Simulation summary

thermal ALD of Ru on Ru(0001) from Ru(PhEt)(chd), then O2, then H2, doses: 10 Pa for 2 s then 100 Pa for 10 s then 100 Pa for 10 s, with 5 s purges, PhEt: ethylbenzene, chd: 1,3-cyclohexadiene by a mean-field microkinetic model on rev-vdW-DF2 (worse than guessing on published processes) (remark: this model missed its lab check; the model has no sink for the precursor's carbon, so any that stays limits growth; self-limited growth) -> net Ru growth per cycle (200 °C) 2.5 atoms/nm², net Ru growth per cycle (300 °C) 2.5 atoms/nm², net Ru growth per cycle (400 °C) 1.5 atoms/nm²